Simulation summary

With r2SCAN+rVV10 shifted to the HSE06 gap, we obtain for monoclinic C16H20Cl2N4O4 (space group C2) an onset of direct absorption at 1 per μm of 4.62 eV, a theoretical onset above band gap of 0.10 eV, an onset of direct absorption at 10 per μm of 4.62 eV, a direct absorption at 589 nm of 0.00 per μm and an efficiency of an ideal solar cell 0.5 μm thick by direct absorption of 0.0 %.